DFT results

HSE06 predicts that a nanosheet of ordered WSe$_{0.5}$Te$_{1.5}$ (Cm) (2 monolayers) (remark: doubtful) has an E$_{vac}$ − E$_{VBM}$ of 4.68 eV.

HSE06 predicts that a (110)-oriented surface of Rb$_2$PdF$_3$Cl (Amm2) (thickness t = 5.3 Å) has an E$_{vac}$ − E$_{VBM}$ of 6.07 eV.

r2SCAN gives a (010)-oriented surface of double perovskite Sc$_2$MnNiO$_6$ (thickness t = 8.0 Å) (remark: not the ground state) an E$_{vac}$ − E$_{VBM}$ of 5.78 eV.

HLE17 predicts that a sheet of Pt2Se3Te has an E$_{vac}$ − E$_{VBM}$ of 6.62 eV.

SG4 predicts that the (100) surface of Cd4ZnS5 (Imm2) (8.1 Å film) has an E$_{vac}$ − E$_{VBM}$ of 5.86 eV.

HISS predicts that a sheet of Bi2PoSe2 (R3m) (1 layer) (remark: doubtful) has an E$_{vac}$ − E$_{VBM}$ of 6.51 eV.

HSE06 predicts that Te-site Se ($\mathrm{Se_{Te}}$) in a sheet of WTe$_2$ (with 7.14% selenium) (remark: doubtful) has an E$_{vac}$ − E$_{VBM}$ of 5.05 eV.

HSE06 predicts that a (001) film of MnO2 (about 10 Å thick, with S for the outermost O) has an E$_{vac}$ − E$_{VBM}$ of 6.44 eV.

r2SCAN predicts that a (10$\bar{1}$0)-oriented surface of Ga$_3$N$_2$P (P31m) (thickness t = 10.2 Å) has an E$_{vac}$ − E$_{VBM}$ of 5.81 eV.

rVV10 gives a sheet of TiS2I2 (C2/m) (1 layer) an E$_{vac}$ − E$_{VBM}$ of 5.88 eV.

rSCAN gives a (010)-oriented surface of Sr$_3$SSe$_2$ (Immm) (thickness t = 12.3 Å) an E$_{vac}$ − E$_{VBM}$ of 4.78 eV.

SG4 predicts that a (010)-oriented surface of Ca$_2$SiO$_4$ (C2/c) (thickness t = 11.0 Å) has an E$_{vac}$ − E$_{VBM}$ of 6.17 eV.

PBEsol predicts that a (100)-oriented surface of tetragonal Cu$_2$CdGeSe$_4$ (thickness t = 8.6 Å) has an E$_{vac}$ − E$_{VBM}$ of 5.49 eV.

GAM gives the (010) surface of SrYAuSe3 (P21/m) (10.2 Å film) an E$_{vac}$ − E$_{VBM}$ of 5.23 eV.

r²SCAN+D4 gives a nanosheet of InSiTe$_3$ (P$\bar{3}$1m) (1-layer slab) an E$_{vac}$ − E$_{VBM}$ of 5.47 eV.

PBEsol gives a (001)-oriented surface of BaTiO$_3$ (C2/m) (thickness t = 12.1 Å) an E$_{vac}$ − E$_{VBM}$ of 6.26 eV.